{"formula": "Ca1 Ge1 In1", "sg": "No. 156", "xc": "GGA-PBEsol", "bulk modulus [GPa]": 44}
{"formula": "MgSb₂O₆ (magnesium antimonate)", "sg": "No. 12", "xc": "GGA-PBEsol", "shear modulus (Hill average) [GPa]": 46.81, "Young's modulus (Hill average) [GPa]": 121.9, "Poisson's ratio (Hill average)": 0.302, "longitudinal speed of sound in a polycrystal [km/s]": 5.533, "transverse speed of sound in a polycrystal [km/s]": 2.947}
{"formula": "In2Ga2S3Se", "sg": "Cm", "xc": "DFT-LDA", "calculated smallest direct gap [eV]": 0.762}
{"formula": "c-boron nitride", "case": "uniaxial strain ∥ [001]: +2%", "observed": "unstrained BN (cubic, F-43m): density 3.5 g/cm³ (approximate)", "xc": "r²SCAN", "density [g/cm³]": 3.458, "mean distance to the nearest neighbour [Å]": 1.570, "shortest distance from B to its first shell of neighbours [Å]": 1.570, "longest distance from B to its first shell of neighbours [Å]": 1.570, "mean transverse strain [%]": -0.326}
{"formula": "Al1 As4 In3", "sg": "No. 156", "xc": "PET-OMAD-S (machine-learned potential)", "remark": "without LO-TO splitting", "top optical phonon [cm-1]": 339}
{"formula": "N1 Ti6", "sg": "No. 162", "case": "(0001)-plane biaxial strain: +1.5%", "xc": "r²SCAN", "strain normal to the (0001) plane [%]": -0.898}
{"formula": "In2 Li1 Sb1 Te2", "sg": "No. 119", "case": "(110)-plane biaxial strain: +1.5%", "xc": "RS-DDH", "calculated band gap [eV]": 1.0}
{"formula": "Co2 Nb1 Si2 Ta1", "sg": "No. 115", "xc": "TASK", "calculated smallest direct gap [eV]": 1.712}
{"formula": "Be2 Mg1 S4 Zn1", "sg": "No. 111", "xc": "r2SCAN+D3(BJ)-ATM", "energy of formation [eV/atom]": -1.3}
{"formula": "Bi1 Ca1 Cd1", "sg": "No. 139", "xc": "optB86b-vdW", "volume [Å³/atom]": 28}
{"formula": "L12 Pt₃In", "sg": "No. 221", "case": "uniaxial strain ∥ [111]: +0.75%", "xc": "PET-OMAD-S (machine-learned potential)", "lowest optical phonon at the zone centre (negative if imaginary) [cm⁻¹]": 105.0}
{"formula": "Ag2PtCuAl2", "sg": "C2", "xc": "HSE", "remark": "doubtful: the cells may differ in a second way, such as a distortion that only some of them made, so their differences needn't come from the stated change", "volume [Å³/atom]": 16}
{"formula": "Ag1 Cu1", "sg": "No. 221", "xc": "GGA-PBEsol", "volume [Å³/atom]": 14}
{"formula": "Cu1 Ti1 W1", "sg": "No. 129", "xc": "r²SCAN", "resistivity times mean free path, ρλ (along c) [10⁻¹⁶ Ω m²]": 18.97}
{"formula": "La1 Se3 Y1", "sg": "No. 43", "xc": "PET-OMAD-S (machine-learned potential)", "shear modulus (Hill average) [GPa]": 15.00, "Young's modulus (Hill average) [GPa]": 39.37, "highest zone-centre vibration of the computed cell [cm⁻¹]": 221.1, "energy of mixing from La2Se3 and Y2Se3 in the Fddd structure [meV/atom]": 20.20, "Poisson's ratio (Hill average)": 0.313, "longitudinal speed of sound in a polycrystal [km/s]": 3.329}
{"formula": "Ba2 F1 N2", "sg": "No. 15", "case": "(001)-plane biaxial strain: +1%", "xc": "PET-MAD-S 1.6 (machine-learned potential)", "lowest optical phonon at the zone centre (negative if imaginary) [cm⁻¹]": 70.25}
{"formula": "In1 Ni2 Sc1", "sg": "No. 71", "xc": "r2SCAN+rVV10", "remark": "doubtful: the average over energy may be far from the value at the Fermi level itself, and can even change the other way", "density of states within about 0.4 eV of the Fermi level [states/eV per atom]": 0.640}
{"formula": "C1 S2 Se1 Y4", "sg": "No. 10", "xc": "HISS", "calculated band gap [eV]": 0.0}
{"formula": "In2 Li1 Na1 Te4", "sg": "No. 82", "xc": "r2SCAN+D3(BJ)", "energy of formation [eV/atom]": -0.7}
{"formula": "Al1 Li1 S4 Zn2", "sg": "No. 121", "xc": "GGA-PBEsol", "elastic Debye temperature [K]": 369.7}
{"formula": "LaSc2In3N6", "sg": "P3m1", "xc": "GGA-PBEsol", "remark": "doubtful", "mean electronic relative permittivity": 10.49, "mean lattice thermal conductivity at 300 K [W/(m K)]": 4.012, "lattice thermal conductivity across the c axis at 300 K [W/(m K)]": 4.263, "lattice thermal conductivity along the c axis at 300 K [W/(m K)]": 3.510, "mean lattice thermal conductivity at 300 K with a single isotope of each element [W/(m K)]": 4.014, "long-wavelength refractive index (mean over directions)": 3.239}
{"formula": "Cd1 In2 Mg1 Pt2", "sg": "No. 115", "xc": "GGA-PBEsol", "density of states within about 0.4 eV of the Fermi level [states/eV per atom]": 0.423, "highest zone-centre vibration of the computed cell [cm⁻¹]": 238.6, "energy of mixing from MgPtIn and CdPtIn in the F-43m structure [meV/atom]": -2.720}
{"formula": "Cu1 W2", "sg": "No. 164", "xc": "DFT-LDA", "lowest optical phonon at the zone centre (negative if imaginary) [cm⁻¹]": 73.27}
{"formula": "Br1 Cl3 Cs1 O1 V1", "sg": "No. 1", "case": "(100)-plane biaxial strain: -2%", "xc": "N12-SX", "calculated band gap [eV]": 2.1}
{"formula": "Cs3 Nb1 O4", "sg": "No. 44", "xc": "GGA-PBEsol", "volume [Å³/atom]": 26}
{"formula": "Ca2 S5 Se1 Sn4", "sg": "No. 65", "xc": "rev-vdW-DF2", "volume [Å³/atom]": 25}
{"formula": "Mg2SeS", "sg": "P4/nmm", "case": "4 + 4 superlattice", "xc": "PET-OMat-S (machine-learned potential)", "volume [Å³/atom]": 19}
{"formula": "Al4 Ru5 W1", "sg": "No. 123", "xc": "r²SCAN", "density of states within about 0.2 eV of the Fermi level [states/eV per atom]": 0.668}
{"formula": "Hf3NbRu2", "sg": "I-4m2", "xc": "r²SCAN", "energy of formation [eV/atom]": -0.4}
{"formula": "Si1 Sr1 Y1", "sg": "No. 139", "xc": "r2SCAN+SOC", "energy of formation [eV/atom]": -0.5}
{"formula": "Mo5 Ta3", "sg": "No. 5", "xc": "PET-OMAD-S (machine-learned potential)", "bulk modulus [GPa]": 232}
{"formula": "Ge3 O8 Si1", "sg": "No. 65", "xc": "r²SCAN", "density [g/cm³]": 5.788, "mean distance to the nearest neighbour [Å]": 1.828, "lattice constant a [Å]": 6.149, "lattice constant b [Å]": 6.169, "lattice constant c [Å]": 5.656, "mean distance from the Ge site to its 6 nearest neighbours [Å]": 1.884}